MnAlSi [Pnma] by r²SCAN + spin-orbit coupling (remark: The undoped crystal's own electrons and holes change the coefficient by 10 μV/K or more up to 10¹⁸ per cm³ at 600 K and up to 10¹⁹ at 900 K, and the second set's often at heavier doping and lower temperature too. Those values, of which some even have their sign reversed, hang on the gap, and on giving electrons and holes the same relaxation time) => intrinsic electron or hole concentration at 600 K 1.8e+17 cm⁻³, intrinsic electron or hole concentration at 900 K 5.4e+18 cm⁻³
GeSbTe3 [R-3], electrons by r²SCAN + spin-orbit coupling (remark: The undoped crystal's own electrons and holes change the coefficient by 10 μV/K or more up to 10¹⁸ per cm³ at 600 K and up to 10¹⁹ at 900 K, and the second set's often at heavier doping and lower temperature too. Those values hang on the gap, and on giving electrons and holes the same relaxation time. r2SCAN usually makes a gap too narrow. HSE06 gives these bands a gap of 0.34 eV) => Seebeck coefficient (1e+18 cm⁻³ doping, 600 K) -154 μV/K, Seebeck coefficient (1e+19 cm⁻³ doping, 600 K) -190 μV/K, Seebeck coefficient (1e+20 cm⁻³ doping, 600 K) -164 μV/K, Seebeck coefficient (1e+21 cm⁻³ doping, 600 K) -76 μV/K
Mo2Nb3Ta2 [R-3m, No. 166] by PBEsol + spin-orbit coupling => λep 0.59, partial λ of the lowest three phonon branches relative to λ_tot 26 %, superconducting transition temperature 2.7 K, Tc (anisotropic) 2.9 K, McMillan Tc 3.0 K, Tc^AD 3.1 K
In6S7 [P21/m], electrons by HSE06 + spin-orbit coupling => Seebeck coefficient (1e+18 cm⁻³ doping, 300 K) -395 μV/K, Seebeck coefficient (1e+19 cm⁻³ doping, 300 K) -212 μV/K, Seebeck coefficient (1e+20 cm⁻³ doping, 300 K) -102 μV/K, Seebeck coefficient (1e+21 cm⁻³ doping, 300 K) -30 μV/K
Ca2YSbO6 [R-3] by DFT (r2SCAN) (remark: without LO-TO splitting) => maximum zone-center phonon frequency (no LO-TO splitting) 737 cm⁻¹
In2Zn3Te6 [R3, No. 146] by r²SCAN+rVV10 and r²SCAN => ν of the strongest IR band 169 cm⁻¹, band strength A of the most intense IR absorption 414 km/mol, total infrared absorption intensity 1445 km/mol, highest LO frequency of the IR-active modes 206 cm⁻¹
BaAg2SiSe4 [I222], holes by HSE06 + spin-orbit coupling => Seebeck coefficient (1e+18 cm⁻³ doping, 600 K) 453 μV/K, Seebeck coefficient (1e+19 cm⁻³ doping, 600 K) 259 μV/K, Seebeck coefficient (1e+20 cm⁻³ doping, 600 K) 98 μV/K
In2S5 [Cc, No. 9], p-type conduction by r²SCAN + spin-orbit coupling => Seebeck coefficient (1e+18 cm⁻³ doping, 600 K) 723 μV/K, Seebeck coefficient (1e+19 cm⁻³ doping, 600 K) 525 μV/K, Seebeck coefficient (1e+20 cm⁻³ doping, 600 K) 327 μV/K, Seebeck coefficient (1e+21 cm⁻³ doping, 600 K) 132 μV/K
M-NbNdO4, p-type conduction by hybrid DFT (HSE06) => Seebeck coefficient (1e+18 cm⁻³ doping, 900 K) 814 μV/K, Seebeck coefficient (1e+19 cm⁻³ doping, 900 K) 616 μV/K, Seebeck coefficient (1e+20 cm⁻³ doping, 900 K) 418 μV/K, Seebeck coefficient (1e+21 cm⁻³ doping, 900 K) 227 μV/K
Ba3B6O13H2 [Pc, No. 7] by DFT (r2SCAN) => C44 33.5 GPa, C55 38.1 GPa, C66 33.0 GPa, C15 0.2 GPa, C25 10.2 GPa, C35 5.1 GPa
ScAgTe2O8 [Cmmm, No. 65], at 600 kelvin by DFT (r2SCAN) => single-grain lattice thermal conductivity κl (a axis, 100 nm grain) 3.1 W/(m·K), intragrain lattice thermal conductivity along b for a grain size of 100 nm 1.6 W/(m·K), intragrain lattice thermal conductivity along c for a grain size of 100 nm 3.6 W/(m·K)
Mo2ScO7F [P2/c, No. 13], at 300 kelvin by DFT (r2SCAN) => single-grain lattice thermal conductivity κl (a axis, 100 nm grain) 4.7 W/(m·K), intragrain lattice thermal conductivity along b for a grain size of 100 nm 3.1 W/(m·K), intragrain lattice thermal conductivity along c for a grain size of 100 nm 4.2 W/(m·K)
BaHfS3 [Pnma], at 300 K by DFT (r2SCAN) => phonon frequency below which 50% of the heat is carried 49 cm⁻¹, phonon frequency below which 90% of the heat is carried 132 cm⁻¹
AlInTe2 [I4/mcm, No. 140], p-type conduction by HSE06 + spin-orbit coupling => maximum power factor divided by relaxation time at 300 K 6.8 ×10¹⁰ W/(m K² s), maximum power factor divided by relaxation time at 600 K 15 ×10¹⁰ W/(m K² s), maximum power factor divided by relaxation time at 900 K 22 ×10¹⁰ W/(m K² s)
Y4AsP2S [P2/m, No. 10] by DFT (r2SCAN) => temperature coefficient of resistance (TCR) at 300 K 0.38 % per K, 77 K resistivity 1.9 micro-ohm cm, 8 nm wire resistivity at 300 K along the best of three axes 48 micro-ohm cm, current-weighted carrier mean free path ℓ (300 K) 16 nm, Drude lifetime τD at T = 300 K 19 fs, electronic thermal conductivity κe at 300 K estimated using the Wiedemann-Franz law 45 W/(m·K)
BiAgCa2S4 [Fmm2, No. 42] by DFT (r2SCAN) => C44 22.2 GPa, C55 33.7 GPa, C66 23.5 GPa
Y2BaGeN4 [Cmcm, No. 63], at 600 kelvin by DFT (r2SCAN) => single-grain lattice thermal conductivity κl (a axis, 100 nm grain) 3.7 W/(m·K), intragrain lattice thermal conductivity along b for a grain size of 100 nm 2.2 W/(m·K), intragrain lattice thermal conductivity along c for a grain size of 100 nm 2.5 W/(m·K)
VAg3SeS3 [R3m, No. 160], p-type conduction by r²SCAN + spin-orbit coupling (remark: The undoped crystal's own electrons and holes change the coefficient by 10 μV/K or more up to 10¹⁸ per cm³ at 600 K and up to 10¹⁹ at 900 K, and the second set's often at heavier doping and lower temperature too. Those values hang on the gap, and on giving electrons and holes the same relaxation time. r2SCAN usually makes a gap too narrow. HSE06 gives these bands a gap of 1.67 eV) => Seebeck coefficient (1e+18 cm⁻³ doping, 300 K) 562 μV/K, Seebeck coefficient (1e+19 cm⁻³ doping, 300 K) 366 μV/K, Seebeck coefficient (1e+20 cm⁻³ doping, 300 K) 189 μV/K, Seebeck coefficient (1e+21 cm⁻³ doping, 300 K) 70 μV/K
Pt3Ge [I4/mcm], electrons by HSE06 + spin-orbit coupling => Seebeck coefficient (1e+18 cm⁻³ doping, 300 K) 50 μV/K, Seebeck coefficient (1e+19 cm⁻³ doping, 300 K) 48 μV/K, Seebeck coefficient (1e+20 cm⁻³ doping, 300 K) 27 μV/K, Seebeck coefficient (1e+21 cm⁻³ doping, 300 K) -25 μV/K
GaInMgTe4 [I-4, No. 82] by r²SCAN and r²SCAN+rVV10 (remark: signs depend on the cell's orientation) => electro-optical coefficient r63 -5.52 pm/V, electro-optical coefficient r41 -5.01 pm/V, electro-optical coefficient r51 1.55 pm/V, electro-optical coefficient r13 1.50 pm/V
Pt3PrB [P4mm, No. 99], electron carriers by hybrid DFT (HSE06) => Seebeck coefficient (1e+18 cm⁻³ doping, 900 K) 1 μV/K, Seebeck coefficient (1e+19 cm⁻³ doping, 900 K) 1 μV/K, Seebeck coefficient (1e+20 cm⁻³ doping, 900 K) 0 μV/K, Seebeck coefficient (1e+21 cm⁻³ doping, 900 K) -4 μV/K
Bi2Ge2Se5 [P-3m1, No. 164] by HSE06 + spin-orbit coupling => intrinsic electron or hole concentration at 300 K 1.9e+15 cm⁻³, intrinsic electron or hole concentration at 600 K 5.2e+17 cm⁻³, intrinsic electron or hole concentration at 900 K 5.3e+18 cm⁻³
Y2CuAuO4 [P-6m2], at 300 K by DFT (r2SCAN) => lattice thermal conductivity κL 11 W/(m·K), lattice contribution to thermal conductivity in the isotopically pure limit 11 W/(m·K), polycrystalline lattice thermal conductivity (100 nm grain size) 6.1 W/(m·K), phononic thermal diffusivity 5.1 mm²/s, isochoric volumetric heat capacity 2.14 MJ/(m³ K), heat-capacity-weighted anharmonic linewidth (% of frequency) 1.9
SnW2O8 [P2/c] by DFT (r2SCAN) => per-axis rms displacement of Sn atoms from equilibrium at 0 K 0.031 Å, per-axis rms displacement of W atoms from equilibrium at 0 K 0.027 Å, per-axis rms displacement of O atoms from equilibrium at 0 K 0.054 Å
In4MnMgS8 [R3m, No. 160] by DFT (r2SCAN) => DOS-weighted average phonon frequency ωav 197 cm⁻¹, θD (from mean phonon frequency) 378 K, max. phononic bandgap width 8 cm⁻¹, ZPE 36.7 meV/atom, specific heat at constant volume at 298 K 0.402 J/(g K)
BeCu2SiS4 [I-42m, No. 121] by DFT (r2SCAN) => clamped-ion dielectric permittivity ε(∞) 6.58, ε_ion 2.03, n 2.57, n_max − n_min 0.155, electronic zero-frequency reflectivity R(0) 0.193, electronic polarisability 20.6 Å³ per formula unit
tetragonal double perovskite TaYBa2O6, electron carriers by HSE06 + spin-orbit coupling => (PF/τ)_max (300 K, abs(S) ≥ 100 μV/K) 18 ×10¹⁰ W/(m K² s)
CuIn3P2S2 [P-4m2], at 600 K by DFT (r2SCAN) => median heat-carrier MFP 67 nm, median vg of heat-carrying phonons 2.4 km/s, κ-weighted median phonon relaxation time 26 ps
melilite-type MgBa2Si2O7 by DFT (r2SCAN) => ε(0) 7.8; vs measured: MgBa2Si2O7 (phase not stated): static permittivity = 7 (ceramic, microwave frequency)
ramsdellite MnO2, at 600 kelvin by r²SCAN+U => κph ∥ a 18 W/(m·K), lattice contribution to the b-axis thermal conductivity 46 W/(m·K), lattice part of the thermal conductivity along c 16 W/(m·K)
LaPdAu4 [P-6m2] by PBEsol + spin-orbit coupling => ωp 4.0 eV, root-mean-square Fermi velocity 0.53 ×10⁶ m/s, total density of states at EF (spin up + spin down) 0.42 per eV per atom, λep 0.40, electron–phonon transport coupling constant λtr 0.39, phonon energy at 50% of the integrated transport EPC strength λtr 6.5 meV
Cu2MgSiSeS3 [Cm] by DFT (r2SCAN) => highest LO frequency of the IR-active modes 527 cm⁻¹